Simulation summary

formula & system & method & remark & result \\
\hline
clean Al(111) & surface Al atom (bonded to 9 Al, and to Mo of the adsorbate; 1.5 Å below the adsorbate-free surface's top heavy atom) beside the adsorbed product of the step MoCl4* → MoCl3* + Cl* (earlier: MoCl5 dissociates at its bond to Cl), adsorbed at an areal density of 0.91/nm² & r2SCAN ΔSCF on r2SCAN+rVV10 geometries & its lab check passed, but had no case like this; the product may have lower forms & Al 2p3/2 core-level binding energy (CLBE, Fermi-level reference, aligned to one measured peak) 72.67 eV; Al 2p3/2 BE shift from the substrate signal 0.02 eV; initial-state Al 2p3/2 chemical shift referenced to the substrate signal 0.08 eV; final-state term of ΔEB(Al 2p3/2) relative to the substrate peak -0.06 eV \\
bare NiAl (110) substrate & surface Al atom (bonded to 6 Ni and 4 Al, and to C of the adsorbate; level with the adsorbate-free surface's top heavy atom) beside intact adsorbed CH2, adsorbed at an areal density of 1.08/nm² & r2SCAN ΔSCF on r2SCAN+rVV10 geometries & its lab check passed, but had no case like this; its calibration, in a metal, may not carry over & Al 2p3/2 core-level binding energy (CLBE, Fermi-level reference, aligned to one measured peak) 72.76 eV \\
bare RuAl(110) & surface Al atom (bonded to 6 Ru and 3 Al, and to O of the adsorbate; level with the adsorbate-free surface's top heavy atom) beside intact adsorbed OH, coverage 1.00 per nm² & r2SCAN ΔSCF on r2SCAN+rVV10 geometries & its lab check passed, but had no case like this; its calibration, in a metal, may not carry over & Al 2p3/2 core-level binding energy (CLBE, Fermi-level reference, aligned to one measured peak) 72.32 eV \\
pristine p(2×2)-reconstructed Si(100) with buckled dimers & Al atom (in AlCl2; bonded to 2 Cl, and to Si of the surface) of reacted AlMeCl2 (split into AlCl2 (on Si) and CH3 (on Si)), adsorbed at an areal density of 0.85/nm² & r2SCAN ΔSCF on r2SCAN+rVV10 geometries & its lab check passed, but had no case like this; its calibration, in a metal, may not carry over; other products may be lower & Al 2p3/2 core ionization energy (relative to the vacuum level of the surface with no adsorbate, calibrated using one experimental peak) 79.75 eV \\
NH2/NH3-terminated AlN(0001) (3:1, one adsorbate on each top Al atom) & - & r2SCAN ΔSCF on r2SCAN+rVV10 geometries & its lab check passed, but had no case like this; the slab has an unscreened polarization field; its calibration, in a metal, may not carry over & aluminum 2p3/2 ionisation energy (interior line, approx. 6 Å below the surface, relative to vacuum, calibrated against a single measured line) 77.44 eV \\
hydroxylated α-Al2O3(0001), with 5.1 terminal OH and 5.1 bridging OH per nm² & surface Al atom (bonded to 6 O; 3.3 Å below the surface's top heavy atom; one of 14 alike) & r2SCAN ΔSCF on r2SCAN+rVV10 geometries & its calibration, in a metal, may not carry over & vacuum-referenced Al 2p3/2 core-level binding energy calibrated against one experimental peak 79.55 eV \\
gaseous isopropoxodimethylaluminium dimer ([AlMe2(OiPr)]2) & Al atom (bonded to 2 O and 2 C; one of 2 alike), single molecule in vacuum & PBEsol ΔSCF on r2SCAN+rVV10 geometries & its lab check passed, but lacked some of these elements; its calibration, in a metal, may not carry over & vacuum-referenced Al 2p3/2 core-level binding energy calibrated against one experimental peak 78.73 eV \\
bare MgO (100) substrate & Al atom (bonded to 2 C and Cl, and to O of the surface) of intact adsorbed AlMe2Cl, adsorbed at an areal density of 0.71/nm² & PBEsol ΔSCF on r2SCAN+rVV10 geometries & its lab check passed, but had no case like this; its calibration, in a metal, may not carry over & Al 2p3/2 core ionization energy (relative to the vacuum level of the surface with no adsorbate, calibrated using one experimental peak) 77.50 eV \\
α-cristobalite SiO2 (101) with silanol number αOH = 4.9 nm⁻² (single silanols) & Al atom (bonded to H and 2 C, and to O of the surface) of intact adsorbed AlHMe2, adsorbed at an areal density of 0.61/nm² & r2SCAN ΔSCF on r2SCAN+rVV10 geometries & its lab check passed, but had no case like this; its calibration, in a metal, may not carry over & Al 2p3/2 core ionization energy (relative to the vacuum level of the surface with no adsorbate, calibrated using one experimental peak) 78.68 eV \\
pristine (010) facet of Pnma NiSi (smallest lattice constant b) & Al atom (in CH3AlCl; bonded to C and Cl, and to Ni and Si of the surface) of reacted AlMe2Cl (split into CH3AlCl (on Ni and Si) and CH3 (on Si)), adsorbed at an areal density of 0.89/nm² & r2SCAN ΔSCF on r2SCAN+rVV10 geometries & its lab check passed, but had no case like this; the thin slab distorts; the surface is metastable, as it has a lower form; its calibration, in a metal, may not carry over; other products may be lower & Al 2p3/2 core-level binding energy (CLBE, Fermi-level reference, aligned to one measured peak) 72.84 eV \\
gaseous trimethylaluminium (AlMe3) & Al atom (bonded to 3 C), single molecule in vacuum & RPBE ΔSCF on r2SCAN+rVV10 geometries & its lab check passed, but lacked some of these elements; its calibration, in a metal, may not carry over & vacuum-referenced Al 2p3/2 core-level binding energy calibrated against one experimental peak 79.28 eV \\
gaseous aluminium trichloride (AlCl3) & Al atom (bonded to 3 Cl), single molecule in vacuum & PBEsol ΔSCF on r2SCAN+rVV10 geometries & its lab check passed, but lacked some of these elements; its calibration, in a metal, may not carry over & vacuum-referenced Al 2p3/2 core-level binding energy calibrated against one experimental peak 82.41 eV \\